Calculated properties

r2SCAN+rVV10 predicts that a single Cu adatom at a close-packed step, with In in every second site of its edge, of Cu(100) (remark: this method missed its lab check on barriers; the adatom is metastable, as it's lower once it enters or rearranges the surface; it may sink or react before it hops; a lower route may have been missed; the added element's arrangement is assumed) has an activation energy for hopping down over the step edge, starting at the upper edge of 0.722 eV.